Simulation summary

PdY2Si3 (space group Fmmm, no. 69); DFT (r2SCAN); g(E_F): 0.45 per eV per atom
Ir3La2Ge5 (space group Ibam, no. 72); DFT (r2SCAN); g(E_F): 0.36 per eV per atom
Sn3MnTi5 (space group P63/mcm, no. 193); DFT (r2SCAN); g(E_F): 0.82 per eV per atom
ScAg3In (space group Cmcm); DFT (r2SCAN); g(E_F): 0.27 per eV per atom
ZnMgSi (space group F-43m, no. 216); DFT (r2SCAN); g(E_F): 0.088 per eV per atom
Ga2NiTi3C (space group Fd-3m, no. 227); DFT (r2SCAN); g(E_F): 0.76 per eV per atom
BaScGa2 (space group P4/mmm); DFT (r2SCAN); g(E_F): 0.69 per eV per atom
Co2CaSi (space group R-3m, no. 166); DFT (r2SCAN); g(E_F): 0.30 per eV per atom
Ir3Ru (space group I4/mmm, no. 139); DFT (r2SCAN); g(E_F): 0.83 per eV per atom
Sn3La5Ba (space group P63/mcm, no. 193); DFT (r2SCAN); g(E_F): 0.70 per eV per atom
Ga2FeSc8 (space group C2/m, no. 12); DFT (r2SCAN); g(E_F): 0.64 per eV per atom
InAuBa2 (space group P4/mmm, no. 123); DFT (r2SCAN); g(E_F): 0.69 per eV per atom